DFT results

[r²SCAN] TaV [Cmmm], (110) surface: WF = 4.4 eV
[r2SCAN+rVV10] Al7La3Pt4 [C2/m], (1 1 2) surface plane: WF = 3.7 eV
[r²SCAN] C2Sc2W [C2/c], face: (1 0 -1), rich: C: surface energy of the most stable (10−1) termination in the C-rich limit = 1.82 J/m2, (10−1) work function (most stable termination, C-rich limit) = 3.52 eV
[r2SCAN+rVV10] Ba2Ca3Mg2 [I4/mmm] (remark: the magnetic order is undecided): largest atomic magnetic moment = 0.05 Bohr magnetons, spontaneous magnetization = 0.02 T, magnitude of the spin polarisation of the Fermi-level density of states = 10 %